Q: What does r²SCAN give for GaCu4Pt5 in P4/mmm?
A: The plasma energy ħω_p is 6.32 eV, the rms electron group velocity at E_F is 6.76 ×10⁵ m/s, the ρλ is 9.16 ×10⁻¹⁶ Ω m², the minimum unscreened plasma frequency is 5.72 eV, the plasma frequency along the direction where it is highest is 6.60 eV and the figure of merit ρλ along the optimal transport axis is 7.96 ×10⁻¹⁶ Ω m².

Q: What does r²SCAN give for 237Np Mössbauer spectroscopy of NpRhYO6 in P-31c?
A: The δ(Np) relative to NpAl2 is -57 mm/s.

Q: What does r²SCAN give for KLi2As in Pmmn?
A: The unsigned quadrupole coupling constant (QCC) of Li is 0.293 MHz, the highest pure quadrupole resonance frequency of lithium is 0.146 MHz, the As-site V_zz is 6.33 ×10²¹ V/m², the EFG asymmetry parameter η at the As site is 0.48, the unsigned quadrupole coupling constant (QCC) of As is 47.6 MHz and the highest pure quadrupole resonance frequency of arsenic is 24.7 MHz.

Q: What does r²SCAN give for SnZnAu4Mg2 in R-3m?
A: The width of the hyperbolic region is 0.00 eV and the mean interband ε″ (800–2500 nm) is 54.

Q: What does r²SCAN+rVV10 give for ZrSc2Te4 in C2/m?
A: The unsigned quadrupole coupling constant (QCC) of Zr is 36.1 MHz and the highest pure quadrupole resonance frequency of zirconium is 10.1 MHz.

Q: What does r²SCAN give for Cu5Mo in P4/mmm?
A: The atomic volume is 12.2 A^3/atom.

Q: What does r²SCAN give for Mg30CuSrO32 in P4/mmm?
A: The bulk/shear modulus ratio is 1.35, the speed of longitudinal sound waves is 9.23 km/s, the speed of sound (transverse waves) is 5.64 km/s, the average speed of sound is 6.22 km/s, the T_Debye is 873 K and the lower limit of lattice thermal conductivity is 2.5 W/mK.

Q: What does r²SCAN+rVV10 give for PaHBr2 in R3m?
A: The spontaneous magnetization is 0.25 T and the spin polarization P at the Fermi energy is 100 %.